formula	symmetry	method	specific surface energy [J/m2]
(100) Cs$_{3}$BN$_{2}$ surface	I4/mmm	r²SCAN+rVV10	0.25
(112) alpha-ThSi2-type CaSi$_{2}$ surface	-	r2SCAN meta-GGA	0.66